First-principles data

LAK run on rhombohedral LaIr3 intermetallic [R-3m], r2SCAN structure finished: ρ₀λ product along a (constant mean free path approximation) = 17.5 ×10⁻¹⁶ Ω m², product of bulk resistivity and electron mean free path for current along c, with constant mean free path = 17.0 ×10⁻¹⁶ Ω m², ρλ product (constant mean free path, from the direction-averaged conductivity) = 17.3 ×10⁻¹⁶ Ω m²
r²SCAN run on D022 NbPd3 [I4/mmm], r2SCAN structure finished: ρ₀λ product along a (constant mean free path approximation) = 11.6 ×10⁻¹⁶ Ω m², product of bulk resistivity and electron mean free path for current along c, with constant mean free path = 19.6 ×10⁻¹⁶ Ω m², ρλ product (constant mean free path, from the direction-averaged conductivity) = 13.4 ×10⁻¹⁶ Ω m²
LAK run on C14 Laves phase ZrRe2, r2SCAN structure finished: ρ₀λ product along a (constant mean free path approximation) = 12.5 ×10⁻¹⁶ Ω m², product of bulk resistivity and electron mean free path for current along c, with constant mean free path = 10.3 ×10⁻¹⁶ Ω m², ρλ product (constant mean free path, from the direction-averaged conductivity) = 11.7 ×10⁻¹⁶ Ω m²
r²SCAN+SOC run on tetragonal yttrium cobalt silicide YCo2Si2 [I4/mmm] (remark: not checked against measurements) finished: ρ₀λ product along a (constant mean free path approximation) = 18.4 ×10⁻¹⁶ Ω m², product of bulk resistivity and electron mean free path for current along c, with constant mean free path = 10.9 ×10⁻¹⁶ Ω m², (ρ₀λ)_avg, average over transport directions, constant mean free path = 14.9 ×10⁻¹⁶ Ω m²
HSE run on HfPdSi [Pnma], r2SCAN structure, axes b < a < c (remark: its Fermi surface is small, so slight doping could change this greatly) finished: ρ₀λ product along a (constant mean free path approximation) = 197 ×10⁻¹⁶ Ω m², resistivity–mean free path product for transport along b, constant-λ approximation = 126 ×10⁻¹⁶ Ω m², product of bulk resistivity and electron mean free path for current along c, with constant mean free path = 256 ×10⁻¹⁶ Ω m², ρλ product (constant mean free path, from the direction-averaged conductivity) = 177 ×10⁻¹⁶ Ω m²
r²SCAN+SOC run on BaRu3Sn6 [Cmcm], r2SCAN structure, axes c < a < b finished: ρ₀λ product along a (constant mean free path approximation) = 39.0 ×10⁻¹⁶ Ω m², resistivity–mean free path product for transport along b, constant-λ approximation = 384 ×10⁻¹⁶ Ω m², product of bulk resistivity and electron mean free path for current along c, with constant mean free path = 19.4 ×10⁻¹⁶ Ω m², ρλ product (constant mean free path, from the direction-averaged conductivity) = 37.6 ×10⁻¹⁶ Ω m²
r²SCAN run on tetragonal Lu2CoGa8 intermetallic [P4/mmm], r2SCAN structure finished: ρ₀λ product along a (constant mean free path approximation) = 11.1 ×10⁻¹⁶ Ω m², product of bulk resistivity and electron mean free path for current along c, with constant mean free path = 28.2 ×10⁻¹⁶ Ω m², ρλ product (constant mean free path, from the direction-averaged conductivity) = 13.9 ×10⁻¹⁶ Ω m²
LAK run on safflorite (CoAs2) [Pnnm], r2SCAN structure, axes c < a < b finished: ρ₀λ product along a (constant mean free path approximation) = 49.6 ×10⁻¹⁶ Ω m², resistivity–mean free path product for transport along b, constant-λ approximation = 55.8 ×10⁻¹⁶ Ω m², product of bulk resistivity and electron mean free path for current along c, with constant mean free path = 11.2 ×10⁻¹⁶ Ω m², ρλ product (constant mean free path, from the direction-averaged conductivity) = 23.6 ×10⁻¹⁶ Ω m²
LAK run on tetragonal palladium gallium phosphide Pd5GaP [P4/mmm], r2SCAN structure (remark: the lattice has imaginary phonons at 295 K in one or more functionals) finished: ρ₀λ product along a (constant mean free path approximation) = 41.2 ×10⁻¹⁶ Ω m², product of bulk resistivity and electron mean free path for current along c, with constant mean free path = 28.4 ×10⁻¹⁶ Ω m², ρλ product (constant mean free path, from the direction-averaged conductivity) = 35.8 ×10⁻¹⁶ Ω m²
r²SCAN+SOC run on LuPt2Si [Pnma], r2SCAN structure, axes c < b < a finished: ρ₀λ product along a (constant mean free path approximation) = 44.0 ×10⁻¹⁶ Ω m², resistivity–mean free path product for transport along b, constant-λ approximation = 20.6 ×10⁻¹⁶ Ω m², product of bulk resistivity and electron mean free path for current along c, with constant mean free path = 20.7 ×10⁻¹⁶ Ω m², ρλ product (constant mean free path, from the direction-averaged conductivity) = 25.1 ×10⁻¹⁶ Ω m²
LAK run on beta-NbPt3, r2SCAN structure, axes a < b < c finished: ρλ product (constant mean free path, from the direction-averaged conductivity) = 24.3 ×10⁻¹⁶ Ω m²
HSE run on hexagonal barium germanide BaGe3 [P6_3/mmc], r2SCAN structure finished: ρ₀λ product along a (constant mean free path approximation) = 42.7 ×10⁻¹⁶ Ω m², product of bulk resistivity and electron mean free path for current along c, with constant mean free path = 8.20 ×10⁻¹⁶ Ω m², ρλ product (constant mean free path, from the direction-averaged conductivity) = 17.8 ×10⁻¹⁶ Ω m²
GGA-PBEsol run on hexagonal titanium ruthenium phosphide TiRuP [P-62m], r2SCAN structure finished: ρ₀λ product along a (constant mean free path approximation) = 27.1 ×10⁻¹⁶ Ω m², product of bulk resistivity and electron mean free path for current along c, with constant mean free path = 7.42 ×10⁻¹⁶ Ω m², ρλ product (constant mean free path, from the direction-averaged conductivity) = 14.4 ×10⁻¹⁶ Ω m²
GGA-PBEsol run on tetragonal HfAg intermetallic [P4/nmm], r2SCAN structure finished: ρ₀λ product along a (constant mean free path approximation) = 11.9 ×10⁻¹⁶ Ω m², product of bulk resistivity and electron mean free path for current along c, with constant mean free path = 17.7 ×10⁻¹⁶ Ω m², ρλ product (constant mean free path, from the direction-averaged conductivity) = 13.3 ×10⁻¹⁶ Ω m²
r²SCAN run on hexagonal LaMg4Cu intermetallic [P-62m], r2SCAN structure finished: ρ₀λ product along a (constant mean free path approximation) = 36.2 ×10⁻¹⁶ Ω m², product of bulk resistivity and electron mean free path for current along c, with constant mean free path = 9.89 ×10⁻¹⁶ Ω m², ρλ product (constant mean free path, from the direction-averaged conductivity) = 19.2 ×10⁻¹⁶ Ω m²
r²SCAN+SOC run on hexagonal YPt2In intermetallic [P6_3/mmc], r2SCAN structure finished: ρ₀λ product along a (constant mean free path approximation) = 12.9 ×10⁻¹⁶ Ω m², product of bulk resistivity and electron mean free path for current along c, with constant mean free path = 19.4 ×10⁻¹⁶ Ω m², ρλ product (constant mean free path, from the direction-averaged conductivity) = 14.6 ×10⁻¹⁶ Ω m²
r²SCAN run on beta-LiPb [Pm-3m] (remark: not checked against measurements; the phonons aren't converged; the lattice has imaginary phonons at 295 K in one or more functionals) finished: resistivity–mean free path product, constant-λ approximation = 8.35 ×10⁻¹⁶ Ω m²
r²SCAN run on fluorite-type NbH2, r2SCAN structure finished: resistivity–mean free path product, constant-λ approximation = 8.15 ×10⁻¹⁶ Ω m²
GGA-PBEsol run on hexagonal hafnium osmium silicide HfOsSi [P-62m], r2SCAN structure finished: ρ₀λ product along a (constant mean free path approximation) = 33.0 ×10⁻¹⁶ Ω m², product of bulk resistivity and electron mean free path for current along c, with constant mean free path = 6.84 ×10⁻¹⁶ Ω m², ρλ product (constant mean free path, from the direction-averaged conductivity) = 14.5 ×10⁻¹⁶ Ω m²
RPBE run on cubic Li2PdGa intermetallic [F-43m] (remark: not checked against measurements) finished: resistivity–mean free path product, constant-λ approximation = 8.66 ×10⁻¹⁶ Ω m²
LAK run on hexagonal lithium antimonide Li2Sb [P-62c], r2SCAN structure finished: ρ₀λ product along a (constant mean free path approximation) = 346 ×10⁻¹⁶ Ω m², product of bulk resistivity and electron mean free path for current along c, with constant mean free path = 22.0 ×10⁻¹⁶ Ω m², ρλ product (constant mean free path, from the direction-averaged conductivity) = 58.6 ×10⁻¹⁶ Ω m²
GGA-PBEsol run on hexagonal YAgSn intermetallic [P6_3mc], r2SCAN structure finished: ρ₀λ product along a (constant mean free path approximation) = 56.2 ×10⁻¹⁶ Ω m², product of bulk resistivity and electron mean free path for current along c, with constant mean free path = 118 ×10⁻¹⁶ Ω m², ρλ product (constant mean free path, from the direction-averaged conductivity) = 68.1 ×10⁻¹⁶ Ω m²
r²SCAN+SOC run on orthorhombic rhodium germanide Rh5Ge3 [Pbam], r2SCAN structure, axes c < a < b finished: ρ₀λ product along a (constant mean free path approximation) = 20.1 ×10⁻¹⁶ Ω m², resistivity–mean free path product for transport along b, constant-λ approximation = 34.6 ×10⁻¹⁶ Ω m², product of bulk resistivity and electron mean free path for current along c, with constant mean free path = 17.4 ×10⁻¹⁶ Ω m², ρλ product (constant mean free path, from the direction-averaged conductivity) = 22.1 ×10⁻¹⁶ Ω m²
r²SCAN run on fcc Ba, r2SCAN structure (remark: the lattice has imaginary phonons at 295 K in one or more functionals) finished: resistivity–mean free path product, constant-λ approximation = 38.0 ×10⁻¹⁶ Ω m²